Relaxed structures from a DFT study of interstitial C at the threading mixed (a+c) dislocation in AlN (P63mc)

They can include metastable forms and reference structures, such as a clean host or a free molecule. Learned potentials proposed many of the starting structures, and made any amorphous part.

The defect in the dipole's cell (Al336CN336, charge +1, net moment 1 μB), relaxed in r2SCAN:
673
Lattice="18.421 -18.8895 1.8583 18.7425 18.8895 -2.6399 0 0 9.9566" pbc="T T T"
N 22.891 11.659 -1.552
N 16.703 11.752 -1.477
Al 27.478 7.252 -1.388
N 19.827 11.702 -1.434
N 15.296 14.511 -1.374
Al 25.935 9.857 -1.268
N 18.462 14.422 -1.257
N 21.553 14.377 -1.288
Al 24.42 7.218 -1.078
Al 13.498 9.952 -1.146
Al 26.017 4.6 -1.032
Al 15.108 7.211 -0.999
Al 22.869 9.877 -1.004
Al 24.46 12.521 -1.024
N 17.302 17.146 -0.972
N 20.388 17.095 -0.981
Al 18.251 7.22 -0.887
Al 21.356 7.208 -0.913
Al 16.651 9.928 -0.945
Al 19.781 9.9 -0.897
Al 15.138 12.663 -0.939
Al 27.743 2.085 -0.775
Al 16.826 4.519 -0.798
Al 19.942 4.523 -0.771
Al 23.009 4.527 -0.842
Al 18.298 12.602 -0.802
Al 21.403 12.571 -0.829
Al 24.789 1.859 -0.673
Al 34.614 0.976 -0.631
Al 18.668 1.819 -0.579
Al 21.742 1.821 -0.602
Al 16.952 15.328 -0.608
Al 20.066 15.282 -0.583
Al 29.59 -0.385 -0.509
Al 31.702 1.28 -0.492
Al 23.579 -0.881 -0.383
Al 26.649 -0.794 -0.396
N 31.938 4.7 -0.27
Al 18.908 18.006 -0.278
Al 25.455 -3.559 -0.101
Al 9.445 0.452 -0.076
Al 33.478 3.731 -0.053
N 30.395 -4.272 -0.009
N 7.107 4.422 -0.014
Al 28.664 -3.448 0.127
Al 6.563 0.776 0.052
Al 3.519 0.864 0.061
Al 27.196 -6.23 0.195
Al 13.181 -3.689 0.234
N 28.939 4.721 0.349
N 8.843 7.114 0.307
Al 5.447 3.541 0.388
Al 30.502 3.803 0.533
N 10.382 4.279 0.482
N 27.439 7.264 0.494
N 10.412 9.936 0.466
Al 30.36 -6.12 0.558
N 8.719 -4.672 0.631
Al 8.63 3.438 0.603
N 25.895 9.882 0.618
Al 11.77 -6.378 0.71
Al 7.205 6.216 0.704
N 11.968 7.13 0.657
N 7.172 -7.279 0.789
N 26.045 4.563 0.847
N 24.407 7.214 0.807
N 13.521 9.961 0.771
N 32.615 -1.59 0.886
Al 29.02 6.433 0.936
N 15.124 7.202 0.914
N 22.846 9.89 0.888
N 24.41 12.559 0.864
Al 10.256 -9.021 0.98
Al 10.274 -3.881 0.999
N 13.677 4.417 0.965
N 23.033 4.511 1.049
Al 10.368 6.133 1.046
N 18.263 7.215 1.017
N 21.358 7.204 0.982
N 16.66 9.935 0.963
N 19.775 9.909 1.003
N 15.155 12.686 0.973
Al 32.226 -3.413 1.083
N 27.96 1.99 1.086
N 16.849 4.499 1.11
N 19.965 4.509 1.13
Al 27.469 9.02 1.053
N 18.284 12.625 1.101
N 21.37 12.598 1.067
Al 8.745 -6.418 1.202
N 5.819 -4.579 1.161
N 24.861 1.831 1.219
Al 11.94 8.984 1.202
N 29.553 -0.449 1.348
N 34.573 1.01 1.268
N 31.563 1.271 1.341
N 12.502 1.612 1.328
N 15.605 1.763 1.314
N 18.697 1.801 1.324
N 21.782 1.804 1.297
Al 25.974 6.358 1.315
N 20.014 15.319 1.317
N 16.909 15.359 1.297
Al 27.637 3.791 1.412
Al 13.555 6.264 1.42
Al 24.403 8.989 1.372
Al 13.52 11.794 1.366
N 7.794 -1.973 1.494
N 20.524 -0.91 1.533
N 23.605 -0.898 1.515
N 26.664 -0.824 1.489
Al 12.161 3.441 1.54
Al 22.918 6.311 1.544
Al 15.074 9.03 1.462
Al 22.907 11.654 1.537
N 4.725 -1.839 1.599
N 11.319 -1.338 1.629
N 14.352 -0.999 1.634
N 17.439 -0.922 1.569
Al 34.264 -0.814 1.597
Al 24.6 3.639 1.64
Al 16.709 6.319 1.597
Al 19.83 6.315 1.633
Al 18.216 9.019 1.58
Al 21.326 8.993 1.551
Al 16.69 11.734 1.593
Al 19.825 11.69 1.646
N 18.854 18.049 1.62
N 22.34 -14.383 1.712
N 19.231 -14.335 1.729
Al 7.382 -3.753 1.725
N 22.349 -3.618 1.738
Al 15.317 3.583 1.718
Al 15.262 14.465 1.69
N 19.246 -3.619 1.757
N 25.483 -3.581 1.806
Al 31.308 -0.544 1.782
N 9.418 0.484 1.787
Al 18.442 3.615 1.775
Al 21.536 3.613 1.751
N 33.424 3.749 1.805
Al 18.442 14.392 1.818
Al 21.54 14.355 1.795
Al 18.892 -17.985 1.949
N 16.189 -14.262 1.885
N 20.941 -11.683 1.876
N 24.089 -11.727 1.934
N 22.555 -9.015 1.939
N 20.943 -6.318 1.88
N 24.071 -6.314 1.922
N 16.177 -3.64 1.865
N 6.569 0.816 1.942
Al 23.361 0.918 1.934
Al 26.475 1.009 1.85
N 17.844 -11.644 1.975
N 19.434 -8.993 1.962
N 17.844 -6.315 1.963
Al 4.391 -3.648 1.975
N 28.672 -3.435 2.012
Al 14.127 0.831 2.009
N 3.53 0.893 1.959
Al 17.193 0.895 1.991
Al 20.273 0.904 1.974
Al 29.669 1.54 1.957
N 16.342 -8.988 2.132
N 25.702 -9.013 2.063
N 27.225 -6.239 2.104
N 13.155 -3.765 2.101
Al 33.141 1.965 2.066
Al 17.287 17.114 2.098
Al 20.365 17.069 2.094
Al 20.756 -15.294 2.215
N 14.767 -11.613 2.242
N 14.78 -6.349 2.186
Al 19.016 -1.807 2.209
Al 22.1 -1.801 2.184
Al 25.192 -1.754 2.194
Al 28.286 -1.589 2.174
Al 11.177 0.519 2.174
Al 17.7 -15.253 2.299
Al 15.947 -1.829 2.283
Al 9.485 -1.484 2.329
Al 6.345 -1.019 2.275
Al 3.245 -0.927 2.331
N 5.465 3.575 2.296
Al 22.486 -12.611 2.427
Al 20.817 -4.508 2.38
Al 23.939 -4.492 2.405
Al 12.899 -1.975 2.394
N 30.382 3.57 2.359
Al 19.386 -12.577 2.454
Al 20.99 -9.899 2.515
N 13.271 -8.98 2.453
Al 19.408 -7.2 2.527
Al 22.512 -7.207 2.499
N 30.41 -6.112 2.481
Al 17.742 -4.512 2.455
N 8.645 3.441 2.494
Al 16.329 -12.527 2.641
Al 17.906 -9.878 2.621
Al 24.113 -9.921 2.56
Al 25.655 -7.182 2.606
N 11.719 -6.351 2.589
Al 27.123 -4.391 2.552
Al 8.2 1.596 2.648
N 7.232 6.233 2.613
N 11.73 -11.598 2.68
Al 16.346 -7.209 2.694
Al 14.721 -4.558 2.654
Al 5.125 1.744 2.655
Al 2.055 1.802 2.661
Al 31.918 4.518 2.744
Al 27.252 -9.934 2.756
N 10.148 -3.669 2.771
N 28.981 6.305 2.819
Al 14.842 -9.862 2.882
N 10.207 -9 2.862
Al 28.803 -7.104 2.871
N 27.432 8.962 2.936
Al 13.3 -7.213 3.013
N 32.174 -3.416 2.971
Al 7.111 4.381 3.049
N 10.422 6.134 2.969
Al 13.301 -12.477 3.059
N 8.69 -6.368 3.082
Al 11.707 -4.561 3.103
Al 30.441 -4.283 3.081
N 11.975 8.975 3.119
N 25.929 6.313 3.199
Al 11.792 -9.852 3.271
N 27.549 3.687 3.287
N 13.583 6.25 3.331
N 24.37 8.967 3.26
N 13.543 11.81 3.283
N 12.142 3.451 3.433
N 22.885 6.284 3.439
Al 8.814 7.098 3.368
N 15.091 9.031 3.372
N 21.309 8.987 3.447
N 22.89 11.657 3.426
Al 10.265 -7.25 3.453
N 34.221 -0.772 3.493
N 24.549 3.595 3.53
Al 29.17 4.544 3.5
N 16.706 6.306 3.503
N 19.809 6.299 3.533
N 18.214 9.021 3.484
Al 10.384 9.924 3.528
N 19.825 11.704 3.545
N 16.698 11.762 3.503
N 7.282 -3.669 3.592
N 31.286 -0.555 3.65
N 15.296 3.562 3.624
N 21.495 3.582 3.65
Al 10.424 4.303 3.566
Al 27.498 7.213 3.581
N 15.282 14.542 3.612
Al 8.836 -4.629 3.749
N 26.401 0.948 3.748
N 18.411 3.589 3.679
Al 11.95 7.136 3.718
Al 25.94 9.847 3.711
N 18.458 14.429 3.723
N 21.552 14.378 3.69
N 18.888 -17.954 3.849
N 23.31 0.878 3.834
N 29.523 1.324 3.838
Al 13.498 9.956 3.831
Al 7.217 -7.257 3.889
N 4.321 -3.601 3.867
N 14.1 0.795 3.905
N 17.157 0.86 3.89
N 20.23 0.87 3.874
N 33.055 2.018 3.935
Al 26.061 4.585 3.932
Al 24.43 7.211 3.899
Al 32.645 -1.657 3.985
N 11.157 0.549 4.05
Al 13.653 4.457 4.026
Al 15.108 7.212 3.979
Al 16.649 9.933 4.034
Al 22.871 9.874 3.974
Al 24.461 12.518 3.954
Al 15.132 12.677 4.04
N 20.386 17.098 3.997
N 17.298 17.167 4.006
N 20.764 -15.269 4.118
N 18.975 -1.842 4.109
N 22.062 -1.835 4.086
N 25.158 -1.797 4.098
N 28.236 -1.675 4.078
Al 23.025 4.524 4.133
Al 18.252 7.221 4.091
Al 21.359 7.207 4.065
Al 19.781 9.901 4.081
Al 21.403 12.571 4.149
N 17.687 -15.23 4.196
N 15.905 -1.871 4.179
N 9.427 -1.381 4.23
N 6.284 -0.965 4.178
N 3.185 -0.88 4.231
Al 31.407 1.244 4.242
Al 27.846 2.022 4.171
Al 16.828 4.519 4.18
Al 19.947 4.522 4.207
Al 18.296 12.607 4.177
N 22.495 -12.59 4.33
Al 5.831 -4.599 4.259
N 17.699 -4.543 4.349
N 20.788 -4.531 4.28
N 23.924 -4.515 4.312
N 12.88 -2.032 4.274
Al 34.519 0.964 4.348
Al 24.821 1.853 4.29
N 19.379 -12.561 4.351
N 20.982 -9.893 4.415
N 19.382 -7.212 4.424
N 22.503 -7.215 4.403
Al 29.579 -0.524 4.412
Al 12.503 1.675 4.398
Al 15.586 1.792 4.388
Al 18.671 1.819 4.399
Al 21.751 1.821 4.373
Al 16.952 15.343 4.37
Al 20.067 15.284 4.395
N 16.303 -12.523 4.529
N 17.88 -9.878 4.514
N 24.123 -9.916 4.468
N 25.665 -7.196 4.52
N 14.658 -4.598 4.538
N 27.12 -4.433 4.47
N 8.146 1.66 4.539
Al 17.419 -17.043 4.583
N 16.3 -7.231 4.584
Al 7.741 -2.045 4.593
Al 17.42 -0.899 4.646
Al 20.498 -0.893 4.61
Al 23.577 -0.879 4.595
Al 26.646 -0.799 4.579
N 1.995 1.845 4.559
N 5.077 1.792 4.554
N 31.801 4.572 4.646
N 27.281 -9.943 4.673
Al 4.695 -1.87 4.677
Al 11.289 -1.218 4.724
Al 14.338 -0.958 4.71
Al 18.91 18.009 4.703
Al 19.264 -14.371 4.813
Al 22.36 -14.413 4.787
N 14.796 -9.892 4.771
N 28.837 -7.119 4.79
Al 19.23 -3.603 4.835
Al 22.325 -3.602 4.811
N 13.241 -12.557 4.934
N 13.24 -7.253 4.897
Al 25.453 -3.562 4.872
Al 9.444 0.452 4.903
Al 33.407 3.697 4.856
Al 16.235 -14.314 4.992
Al 20.955 -11.696 4.954
Al 24.084 -11.741 5.003
Al 19.443 -8.992 5.043
Al 22.549 -9.013 5.014
Al 17.847 -6.305 5.047
Al 20.933 -6.306 4.957
Al 24.051 -6.302 4.994
N 11.622 -4.646 4.973
N 30.387 -4.258 4.973
Al 16.173 -3.616 4.95
Al 6.558 0.777 5.03
Al 3.507 0.866 5.039
N 7.104 4.422 4.965
Al 17.874 -11.662 5.061
Al 25.681 -9.017 5.13
Al 28.641 -3.457 5.1
N 11.742 -9.904 5.154
Al 16.366 -8.994 5.223
Al 27.192 -6.236 5.172
Al 13.18 -3.691 5.213
N 10.207 -7.294 5.333
Al 14.8 -6.332 5.281
N 8.842 7.112 5.286
Al 14.815 -11.663 5.35
Al 5.441 3.541 5.366
N 29.103 4.517 5.42
N 10.412 9.934 5.444
Al 13.311 -9.001 5.547
Al 30.359 -6.113 5.534
N 10.38 4.279 5.46
N 27.462 7.208 5.458
N 8.718 -4.676 5.61
Al 8.628 3.438 5.581
N 11.968 7.129 5.636
N 25.907 9.863 5.595
Al 11.769 -6.384 5.69
Al 7.203 6.215 5.682
N 13.521 9.962 5.749
Al 11.797 -11.646 5.785
N 7.173 -7.285 5.77
Al 30.638 3.576 5.815
N 26.047 4.56 5.811
N 24.415 7.208 5.787
N 24.415 12.552 5.842
N 32.629 -1.526 5.906
N 13.676 4.417 5.943
Al 29.044 6.341 5.863
N 15.124 7.203 5.892
N 16.659 9.939 5.941
N 22.85 9.887 5.866
N 15.149 12.699 5.95
Al 10.261 -9.033 5.963
Al 10.274 -3.886 5.979
N 27.828 1.938 6.043
N 23.033 4.511 6.025
Al 10.367 6.132 6.024
N 18.263 7.216 5.995
N 21.36 7.204 5.96
Al 27.481 8.982 6.019
N 19.775 9.909 5.981
N 21.371 12.596 6.045
N 5.819 -4.58 6.14
Al 32.216 -3.375 6.086
N 31.301 1.578 6.144
N 16.849 4.5 6.088
N 19.964 4.51 6.107
N 18.283 12.627 6.079
Al 8.746 -6.423 6.181
N 24.83 1.827 6.192
Al 11.94 8.983 6.18
N 29.578 -0.589 6.297
N 34.494 1.043 6.255
N 12.502 1.611 6.306
N 15.603 1.763 6.292
N 18.693 1.801 6.301
N 21.771 1.804 6.273
Al 25.981 6.346 6.293
Al 24.407 8.984 6.349
Al 13.519 11.795 6.344
N 20.015 15.318 6.295
N 16.908 15.366 6.273
Al 27.598 3.729 6.357
Al 13.555 6.264 6.398
Al 15.074 9.031 6.44
N 17.342 -17.002 6.481
N 7.793 -1.974 6.473
N 17.439 -0.923 6.548
N 20.523 -0.91 6.512
N 23.604 -0.899 6.497
N 26.669 -0.835 6.483
Al 12.16 3.441 6.518
Al 22.919 6.31 6.52
Al 21.327 8.993 6.529
Al 22.909 11.651 6.515
N 4.725 -1.839 6.578
N 11.318 -1.339 6.608
N 14.352 -1.001 6.613
Al 34.276 -0.794 6.602
Al 24.594 3.637 6.613
Al 16.709 6.319 6.575
Al 19.83 6.316 6.611
Al 18.216 9.02 6.558
Al 16.687 11.739 6.57
Al 19.825 11.69 6.624
N 18.858 18.049 6.602
N 22.332 -14.384 6.691
N 19.212 -14.341 6.71
Al 7.383 -3.755 6.703
N 19.245 -3.621 6.735
N 22.347 -3.62 6.716
Al 31.326 -0.447 6.732
Al 29.389 1.218 6.672
Al 15.317 3.583 6.696
Al 21.533 3.614 6.728
Al 15.259 14.479 6.67
N 16.175 -3.642 6.843
N 25.481 -3.591 6.781
N 9.417 0.483 6.766
Al 26.391 0.985 6.847
Al 18.44 3.615 6.753
N 33.341 3.809 6.75
Al 18.441 14.393 6.796
Al 21.541 14.353 6.773
Al 18.859 -17.985 6.925
N 16.156 -14.281 6.876
N 20.936 -11.686 6.854
N 24.086 -11.729 6.913
N 19.429 -8.997 6.941
N 22.553 -9.017 6.918
N 17.84 -6.319 6.942
N 20.941 -6.32 6.858
N 24.069 -6.317 6.9
N 6.566 0.816 6.92
N 3.522 0.894 6.936
Al 23.338 0.917 6.912
N 17.833 -11.653 6.954
N 25.7 -9.017 7.041
Al 4.391 -3.648 6.953
N 28.659 -3.463 7.003
Al 14.126 0.83 6.987
Al 17.19 0.894 6.969
Al 20.266 0.904 6.952
Al 33.072 2.023 7.029
N 16.334 -9 7.112
N 27.221 -6.249 7.084
N 13.154 -3.768 7.08
Al 17.29 17.109 7.085
Al 20.368 17.065 7.074
Al 20.744 -15.295 7.193
N 14.748 -11.65 7.235
N 14.777 -6.354 7.165
Al 19.015 -1.808 7.188
Al 22.097 -1.804 7.163
Al 25.187 -1.768 7.172
Al 28.279 -1.641 7.183
Al 11.176 0.519 7.152
Al 17.675 -15.262 7.28
Al 15.946 -1.831 7.261
Al 9.484 -1.484 7.306
Al 6.345 -1.02 7.253
Al 3.246 -0.927 7.309
N 5.461 3.575 7.273
Al 19.379 -12.58 7.432
Al 22.482 -12.613 7.405
N 13.264 -8.993 7.429
Al 17.74 -4.515 7.433
Al 20.816 -4.51 7.358
Al 23.936 -4.497 7.383
Al 12.899 -1.977 7.372
Al 20.987 -9.901 7.494
Al 24.111 -9.924 7.539
Al 19.406 -7.203 7.506
Al 22.51 -7.21 7.478
N 30.41 -6.113 7.456
Al 27.111 -4.409 7.535
N 8.642 3.441 7.471
Al 16.32 -12.543 7.625
Al 17.901 -9.884 7.599
Al 25.651 -7.188 7.586
N 11.718 -6.357 7.568
Al 14.72 -4.561 7.632
Al 8.199 1.596 7.626
Al 5.123 1.744 7.633
Al 2.048 1.803 7.638
N 7.231 6.233 7.591
N 11.731 -11.629 7.657
Al 27.252 -9.936 7.734
Al 16.342 -7.217 7.672
N 10.148 -3.674 7.75
N 30.365 3.599 7.733
N 28.956 6.371 7.742
N 10.213 -9.016 7.843
Al 28.802 -7.108 7.849
Al 14.831 -9.882 7.858
Al 31.999 4.647 7.861
N 10.422 6.134 7.947
N 27.426 8.978 7.905
Al 13.272 -12.565 7.995
Al 13.298 -7.224 7.99
N 32.156 -3.377 7.964
Al 7.109 4.381 8.027
N 8.692 -6.375 8.06
Al 11.706 -4.566 8.082
Al 30.43 -4.29 8.058
N 11.974 8.973 8.097
N 27.468 3.691 8.222
N 25.925 6.323 8.183
N 24.368 8.971 8.238
Al 11.793 -9.878 8.25
N 13.582 6.249 8.309
Al 8.813 7.098 8.346
N 13.544 11.804 8.261
Al 10.266 -7.262 8.43
N 12.142 3.451 8.411
N 22.881 6.285 8.416
N 15.092 9.029 8.351
N 21.308 8.987 8.425
N 34.234 -0.754 8.489
N 29.381 1.45 8.546
N 24.525 3.596 8.508
Al 10.424 4.303 8.544
Al 28.954 4.704 8.485
N 16.705 6.305 8.481
N 19.808 6.299 8.511
N 18.215 9.018 8.462
Al 10.383 9.924 8.506
N 7.284 -3.673 8.568
N 31.319 -0.364 8.606
N 15.295 3.562 8.602
N 21.486 3.581 8.627
Al 8.837 -4.635 8.726
N 26.367 0.954 8.748
N 18.408 3.589 8.657
Al 11.949 7.135 8.696
N 18.865 -17.95 8.824
N 4.324 -3.605 8.845
N 23.296 0.876 8.813
C 30.286 2.561 8.779
Al 7.223 -7.269 8.864
Al 32.614 -1.609 8.949
N 14.1 0.795 8.883
N 17.156 0.86 8.868
N 20.225 0.869 8.853
N 33.208 2.087 8.904
N 11.158 0.548 9.027
Al 13.652 4.457 9.004
N 20.754 -15.268 9.095
N 18.976 -1.842 9.087
N 22.064 -1.837 9.064
N 25.166 -1.799 9.072
N 28.29 -1.598 9.061
N 17.663 -15.225 9.173
Al 5.834 -4.604 9.236
N 15.906 -1.87 9.157
N 9.428 -1.383 9.208
N 6.286 -0.967 9.156
N 3.188 -0.881 9.21
N 19.374 -12.56 9.328
N 22.492 -12.59 9.308
N 17.7 -4.542 9.327
N 20.789 -4.532 9.259
N 23.927 -4.514 9.291
N 12.881 -2.03 9.251
N 20.982 -9.893 9.393
N 24.123 -9.916 9.447
N 19.383 -7.211 9.402
N 22.504 -7.214 9.382
Al 12.503 1.675 9.376
Al 15.586 1.792 9.366
N 16.296 -12.515 9.511
N 17.879 -9.876 9.491
N 25.667 -7.192 9.499
N 14.659 -4.595 9.516
N 27.129 -4.417 9.452
N 8.149 1.659 9.516
N 2.017 1.847 9.535
N 5.085 1.792 9.531
Al 17.401 -17.035 9.559
N 16.302 -7.227 9.561
Al 7.743 -2.049 9.571
Al 17.421 -0.899 9.624
Al 20.499 -0.894 9.588
N 14.795 -9.876 9.744
N 27.28 -9.943 9.651
Al 4.698 -1.873 9.655
Al 11.291 -1.218 9.702
Al 14.339 -0.957 9.688
Al 19.255 -14.369 9.791
Al 22.357 -14.412 9.765
N 28.837 -7.12 9.767
Al 19.231 -3.602 9.813
Al 22.325 -3.603 9.79
N 13.219 -12.529 9.885
Al 20.953 -11.696 9.932
N 13.241 -7.245 9.874
Al 20.934 -6.306 9.936
Al 16.175 -3.614 9.928
Al 16.214 -14.307 9.959
Al 17.873 -11.66 10.041
Al 24.083 -11.741 9.981
Al 19.443 -8.991 10.022
Al 22.549 -9.013 9.992
Al 17.849 -6.303 10.025
Al 24.052 -6.301 9.973
N 11.623 -4.642 9.951
N 11.743 -9.885 10.132
Al 25.682 -9.016 10.109
Al 16.368 -8.987 10.198
Al 14.811 -11.638 10.313
N 10.207 -7.285 10.31
Al 14.801 -6.328 10.258
Al 13.313 -8.989 10.526
Al 11.78 -11.619 10.76
N 17.403 -16.989 11.447
